Computed values

formula	symmetry	theory	result
RbPm(SeO4)2	P-3	r2SCAN shifted to the HSE06 gap	refractive index at long wavelengths 1.62; electronic permittivity 2.62; refractive index at 589 nm 1.64; birefringence at long wavelengths 0.033; birefringence at 589 nm 0.035; Abbe number 53
BaSnTe2	#14	r2SCAN+rVV10 shifted to the HSE06 gap	refractive index at long wavelengths 3.09; electronic permittivity 9.52; refractive index at 589 nm 4.70; birefringence at long wavelengths 0.206; birefringence at 589 nm 1.889; onset of direct absorption at 1 per μm 2.00 eV